First-principles data

Calculations on body-centered cubic Na with rev-vdW-DF2 yield a G_iso of 2.75 GPa, an aggregate Young's modulus of 7.38 GPa, a polycrystalline Poisson's ratio ν of 0.343, a single-crystal elastic constant C11 of 8.7 GPa, a single-crystal elastic constant C12 of 7.4 GPa and a single-crystal elastic constant C13 of 7.4 GPa. Measurements on Na (Im-3m) find a shear modulus of 2.53 GPa, a Young's modulus of 6.8 GPa (bcc), a Poisson's ratio of 0.34 (bcc, 298 K, annealed), a C11 of 7.68 GPa (bcc, single crystal, 298 K) and a C12 of 6.2 GPa (300 K).
With DFT-HSE06, we obtain for a tantalum vacancy defect (VTa) in Sr2InTaO6 [C2/m, No. 12] a (3+/2+) triple donor level above the valence band of 1.29 eV, a (3+/2+) triple donor level below the conduction band of 4.43 eV, a (2+/+) double donor level above the valence band of 1.45 eV and a (2+/+) double donor level below the conduction band of 4.28 eV.
Calculations on a vanadium-on-zirconium antisite in CaZrV2O8 [I-4m2, No. 119] with r2SCAN with HSE06 band edges yield a zero-phonon transition energy for electron capture by the q = +1 defect of 2.22 eV, a dFC (electron capture, initial charge state +1) of 0.82 eV, a mean phonon energy ħω for electron capture at q = +1 of 83 meV, a classical barrier for electron capture by multiphonon emission at a center of charge +1 of 0.60 eV, a free-to-bound emission peak (radiative electron capture, initial q = +1) of 1.41 eV and a free-to-bound emission linewidth at 300 K (electron capture in charge state +1) of 0.64 eV.
With r2SCAN + spin-orbit coupling, we obtain for p-type conduction in β-GaSe a Seebeck coefficient at 900 K and a carrier concentration of 1e+21 cm⁻³ of 59 μV/K.
With DFT-r2SCAN, we obtain for LaIrInGa4 [P4/mmm, No. 123] an abs(CQ) for Ir of 33.0 MHz and a highest zero-field quadrupole resonance frequency of the Ir nuclei of 16.5 MHz.
Calculations on Zr8Fe3Cu [C222, No. 21] with DFT-r2SCAN yield a Curie point of 296 K, a magnetic transition temperature (MFA) of 374 K, a Weiss constant θ of 365 K, a spin-wave bandwidth of 242 meV, a magnon stiffness of 705 meV Å² and an exchange stiffness of 5.2 pJ/m.
With GW (G0W0@r2SCAN), we obtain for AgCoO2 [P63/mmc] a calculated Eg (direct) of 1.84 eV, a calculated Eg (with SOC) of 1.68 eV and a calculated smallest direct gap including spin–orbit coupling (SOC) of 1.84 eV.
Calculations on La2AgCuO2S2 [P-4m2, No. 115] with DFT-r2SCAN yield an ordinary refractive index of 2.569.
With revTPSS, we obtain for skutterudite LaRu4Sb12 a volume of 23.5 Å^3/atom.
Calculations on Cu2Cr2O7 [Fdd2, No. 43] with r2SCAN+U yield an E_above_hull of 56 meV per atom.
With DFT-r2SCAN, we obtain for the 197Au Mössbauer spectrum of YCuAu [Cmcm, No. 63] a quadrupole splitting (QS) at the Au site of -1.92 mm/s, a principal EFG component Vzz at the Au site of -18.1 ×10²¹ V/m² and a quadrupole asymmetry parameter for gold of 0.01.
Calculations on FeCo2Ni5 [Pbam] with r2SCAN + spin-orbit coupling yield a magnetocrystalline anisotropy constant of 0.41 MJ/m³, an anisotropy energy E_ani of 0.028 meV per magnetic atom, an anisotropy field Ba of 0.77 T, a magnetic hardness parameter √(K/(μ₀M_s²)) of 0.53 and a theoretical (BH)_max of 367 kJ/m³.
With r2SCAN+rVV10, we obtain for AuSbTe [C2/c, No. 15] a principal EFG component Vzz at the Au site of 25.1 ×10²¹ V/m², a quadrupole asymmetry parameter for gold of 0.54, an abs(CQ) for Au of 332 MHz and a highest zero-field quadrupole resonance frequency of the Au nuclei of 174 MHz.
With DFT-r2SCAN, we obtain for TiO2-Bi2O3-Ta2O5-La2O3 glass (23.3 mol% Bi2O3, 18 mol% Ta2O5 and 9 mol% La2O3, balance TiO2) (remark: a learned potential made the glass) a DC dielectric constant of 32.046.
Calculations on Ba5Mg4Au4 [I4/m, No. 87] with DFT-r2SCAN yield a principal EFG component Vzz at the Au site of 16.3 ×10²¹ V/m² and a quadrupole asymmetry parameter for gold of 0.43.
With r2SCAN + spin-orbit coupling, we obtain for FePt6Al [P4/mmm] a Fe orbital moment for magnetization along the b axis of 0.050 μB and an orbital moment of Fe for a-axis magnetisation of 0.045 μB.
Calculations on Zr4MnPd [P4/mcc] with r2SCAN + spin-orbit coupling yield a magnetocrystalline anisotropy constant of -0.35 MJ/m³ and an anisotropy energy E_ani of -0.26 meV per magnetic atom.
With DFT-r2SCAN, we obtain for the 197Au Mössbauer spectrum of Y6AuIn5 [Cmmm, No. 65] a quadrupole splitting (QS) at the Au site of 0.25 mm/s, a principal EFG component Vzz at the Au site of 2.12 ×10²¹ V/m² and a quadrupole asymmetry parameter for gold of 0.91.
With r2SCAN + spin-orbit coupling, we obtain for electrons in YIrGe2 [Immm] (remark: The undoped crystal's own electrons and holes change the coefficient by 10 μV/K or more up to 10²¹ per cm³ at 300 K, up to 10²¹ at 600 K and up to 10²¹ at 900 K, and the second set's often at heavier doping and lower temperature too. Those values hang on the overlap, and on giving electrons and holes the same relaxation time. HSE06 gives these bands no gap) a Seebeck coefficient at 600 K and a carrier concentration of 1e+18 cm⁻³ of -9 μV/K, a Seebeck coefficient at 600 K and a carrier concentration of 1e+19 cm⁻³ of -9 μV/K and a Seebeck coefficient at 600 K and a carrier concentration of 1e+21 cm⁻³ of -7 μV/K.
With r2SCAN+rVV10, we obtain for Cs3HgBr5 [Pnma, No. 62] a principal EFG component Vzz at the Hg site of 9.05 ×10²¹ V/m², a quadrupole asymmetry parameter for mercury of 0.76, an abs(CQ) for Hg of 84.7 MHz and a highest zero-field quadrupole resonance frequency of the Hg nuclei of 46.3 MHz.
Calculations on CsInBiH [P3m1, No. 156] with r2SCAN+rVV10 shifted to the HSE06 gap yield a threshold energy for direct absorption of 10 per micrometer of 1.37 eV.
Calculations on Mg2HfTa3N6 [C2/m, No. 12] with DFT-r2SCAN yield a luminous transmittance of a 10 nm thick film of 44 %.
With DFT-r2SCAN, we obtain for Pt3Zn3Ga [R-3m, No. 166] a principal EFG component Vzz at the Pt site of 12.6 ×10²¹ V/m² and a quadrupole asymmetry parameter for platinum of 0.36.
Calculations on Ti3VC4 [Cmmm, No. 65] with DFT-r2SCAN yield a square root of the per-axis mean-square displacement (MSD) of Ti at 298 K of 0.051 Å, a square root of the per-axis mean-square displacement (MSD) of V at 298 K of 0.061 Å and a square root of the per-axis mean-square displacement (MSD) of C at 298 K of 0.057 Å.
With r2SCAN + spin-orbit coupling, we obtain for ZrCoIrAl [F-43m] an orbital moment μL of Co for spins parallel to the c axis of 0.033 μB, an orbital moment μL of Ir for spins parallel to the c axis of 0.022 μB, an orbital moment of Co for a-axis magnetisation of 0.035 μB and an orbital moment of Ir for a-axis magnetisation of 0.010 μB.
With r2SCAN with HSE06 band edges, we obtain for zirconium incorporated on the yttrium sublattice (ZrY) in YSi3N5 [P212121, No. 19] a (2-/3-) triple acceptor level below the conduction band of 0.51 eV.
Calculations on Ba2MgAsP [Cmc21] with HSE06 + spin-orbit coupling yield an intrinsic σ/τ along the a axis at 600 K of 1.3e-05 ×10¹⁸ per Ω m s, a conductivity-to-relaxation-time ratio (undoped, b direction, 600 K) of 3e-06 ×10¹⁸ per Ω m s and a σcc/τ at zero doping and T = 600 K of 4.3e-06 ×10¹⁸ per Ω m s.
With DFT-r2SCAN, we obtain for BiAlO3 [Pmc21, No. 26] a square root of the per-axis mean-square displacement (MSD) of Bi at 0 K of 0.031 Å, a square root of the per-axis mean-square displacement (MSD) of Al at 0 K of 0.043 Å and a square root of the per-axis mean-square displacement (MSD) of O at 0 K of 0.055 Å.
Calculations on Pbam Pb3O4(110) on Fd-3m Si(111) with r2SCAN+rVV10 yield a work of separation of 1.61 J/m² and an interfacial dipole energy of -0.60 eV.
With r2SCAN+rVV10 shifted to the HSE06 gap, we obtain for CsAuI2Cl [I4/mmm, No. 139] a real refractive index (589 nm) of 1.33.
With r2SCAN + spin-orbit coupling, we obtain for MgCo3Ru3P4 [P-6m2, No. 187] an orbital moment μL of Co for spins parallel to the c axis of 0.031 μB and an orbital moment of Co for a-axis magnetisation of 0.017 μB.
With DFT-HSE06, we obtain for a calcium vacancy defect (VCa) in Ca2HfZrO6 [P21/c, No. 14] (remark: further charges may be stable) a (4+/3+) transition level above the valence band of 0.09 eV and a (3+/2+) triple donor level above the valence band of 0.46 eV.